DFT results

r2SCAN, averaged at 300 K predicts that Cs2AgPdCl5 (space group P4/mmm, tetragonal) has a mean hole mass of 0.616 mₑ.

r2SCAN predicts that Ca2MgN2 (space group Cmc2_1, orthorhombic) has a static dielectric constant of 18.

r2SCAN+rVV10 predicts that Rb3(NO2)I2 (space group C2, monoclinic) has a change of the mean refractive index with pressure of 30.48 10⁻³ per GPa, a largest acousto-optic figure of merit for longitudinal sound of 29.64 10⁻¹⁵ s³/kg and a largest Brillouin figure n⁷p²/ρv of 232.5 10⁻⁹ m² s/kg.

r2SCAN gives rock-salt ThC (space group Fm-3m) a highest vibration at Γ, without the longitudinal shift of 121 cm⁻¹, a lowest optical vibration of 121 cm⁻¹ and a root-mean-square frequency of the vibrations of 85 cm⁻¹.

an independent-particle absorption spectrum (r2SCAN+rVV10, shifted to HSE06's gap) predicts that KAuS2 (space group P4/mbm, tetragonal) has a birefringence at 589 nm of 0.925, a refractive index at 589 nm of 2.87 and a calculated height of the onset of absorption above the band gap of 0.61 eV.

r2SCAN+D4 gives Ge2Te3I4 (space group C2/m) a volume of 37 Å³/atom.

r2SCAN+rVV10 gives La2SnSe4 (space group I2_12_12_1, orthorhombic) a calculated band gap of 1.7 eV.

HSE06 predicts that Ba3SbBr3 (space group Pm-3m, cubic) has a calculated least direct gap of 1.55 eV.